Simulation summary

[scalar-relativistic ωB97M-V] Be–B pair (neutral atoms, isolated), lowest electronic state found, head-on collision, by centre-of-mass energy (remark: not checked against measurements): minimum approach distance at an energy of 1 eV = 1.374 Å, minimum approach distance at an energy of 3 eV = 1.245 Å, minimum approach distance at an energy of 10 eV = 1.015 Å, minimum approach distance at an energy of 30 eV = 0.718 Å, minimum approach distance at an energy of 100 eV = 0.4472 Å, minimum approach distance at an energy of 300 eV = 0.2817 Å
[transition-state theory on optB88-vdW//r2SCAN+rVV10] clean Ru(0001) surface, RuO4 adsorbed on a full inhibitor layer of ethanol (bound by EtOH → C2H5O* + ½ H2; 5.7 per nm²), less one molecule per cell,, 1.57 nm² cell (remark: not checked against measurements; the adsorbed precursor is ionized, so this holds only at about one per cell; with estimated vibrations): Arrhenius activation energy for molecular desorption (250 °C) = 1.01 eV, log10 of the molecular desorption rate constant in s⁻¹ at 150 °C = 3.3, log10 of the molecular desorption rate constant in s⁻¹ at 250 °C = 5.7, log10 of the molecular desorption rate constant in s⁻¹ at 350 °C = 7.2
[r2SCAN ΔSCF on r2SCAN+rVV10 geometries] (101)-oriented α-cristobalite SiO2 with a single-silanol surface concentration of 4.9 × 10¹⁴ cm⁻², C atom (in C6H17N2OZr; bonded to 3 H and N; C-N 1.45 Å) of the adsorbed product of the step O-Zr(NEtMe)3* + H2O → O-Zr(NEtMe)2(OH)* + HNEtMe (earlier: Zr(NEtMe)4 binds at O-H and loses NEtMe as HNEtMe), coverage 0.61 per nm² (remark: its lab check passed, but had no case like this; the product may have lower forms): C 1s BE (vs. E_vac of the adsorbate-free surface, one-point calibration to experiment) = 291.13 eV
[r2SCAN+rVV10] clean amorphous InGaZnO4, C atom (bonded to H and 2 C, and to Ga of the surface) of intact adsorbed MgCp2, coverage 0.86 per nm² (remark: one small patch, and a learned potential made the glass; partly dissociated, with a bond stretched by over 18%; at best metastable, as a reacted form is lower): r(C-H) = 1.08 Å, d_min(C–C) = 1.42 Å, largest bond length d(C–C) = 1.44 Å, interatomic distance of the C-Ga bond (adsorbate to substrate) = 2.28 Å, vertical distance above the highest heavy atom of the adsorbate-free surface = 1.1 Å
[r2SCAN+rVV10] Ir(111), with a quarter layer of O in fcc hollows (2×2), C atom (bonded to H, 2 C and Mg; one of 5 alike) of intact adsorbed MgCp2, coverage 0.98 per nm² (remark: partly dissociated, with a bond stretched by over 18%): r(C-H) = 1.08 Å, d_min(C–C) = 1.38 Å, largest bond length d(C–C) = 1.46 Å, r(C-Mg) = 2.48 Å, vertical distance above the highest heavy atom of the adsorbate-free surface = 1.9 Å
[ωB97M-V//ωB97X-D3(BJ)] vapor-phase elimination of atomic Cl from ZnCl(NC4H8) to give Zn(NC4H8), ligand: pyrrolidino (remark: not checked against measurements): bond dissociation energy (BDE) at 0 K = 4.62 eV
[ωB97M-V//ωB97X-D3(BJ)] the gas-phase dissociative electron attachment e⁻ + EtNH2 → CH2NH2 + CH3⁻, parent molecule: ethylamine (remark: not checked against measurements): thermochemical threshold Eth(0 K) = 3.42 eV
[HSE06 on r2SCAN geometries] amorphous In-Ga-Zn oxide (In:Ga:Zn = 3:2:1), O atom (bonded to 1 In and 2 Ga; 2.86 Å from the defect) at an O vacancy (charge 0; the missing O was bonded to 2 In and 1 Ga; nearest metals In at 1.8 Å, In at 2.3 Å, Ga at 2.6 Å, Ga at 3.0 Å and Ga at 3.3 Å) (remark: such values missed their lab check; a learned potential made the glass; it may ionize in a larger cell): electric quadrupole coupling constant C_Q of the O-17 nucleus = 6.06 MHz
[B2GP-PLYP-D3(BJ)//ωB97X-D3(BJ)] vapor-phase elimination of atomic I from CoI(CO)3 to give Co(CO)3 (remark: not checked against measurements; a ground state's spin is unsure; spin-contaminated): bond dissociation energy (BDE) at 0 K = 2.69 eV
[DFT-LDA] wurtzite AlN with Zn on 16.7% of the cation sites and Hf on 16.7% of the cation sites, (0001) film at +2% biaxial strain, one quasi-random Al32Zn8Hf8N48 cell, single domain (remark: the same calculation in r2SCAN+rVV10 missed its lab check): clamped-film piezoelectric coefficient d33,f along the film normal = 14.46 pm/V
[HSE06 ΔSCF on r2SCAN+rVV10 geometries] hydroxylated (0001) surface of α-Al2O3 with a bridging OH density of 15.3 nm⁻², C atom (in a molecule with no bond to the surface; bonded to 2 O and C) of intact adsorbed acetic acid, coverage 0.73 per nm² (remark: not checked against measurements; less sure, as electrons probably drifted into a level that the hole pulls down): C 1s XPS chemical shift referenced to the C atom bonded to C and 2 O in the free AcOH molecule = -1.60 eV
[rev-vdW-DF2] Ta substituting for one Si atom at a depth of 3.2 Å in Si-terminated Mo3Si(110): Ta height above the topmost atoms of the clean surface = -3.16 Å, distance of Ta from the ideal lattice position = 0.08 Å, minimum Ta–Mo interatomic distance = 2.70 Å, q_Bader(Ta) = 0.55 e, maximum atomic displacement d_max in the host = 0.13 Å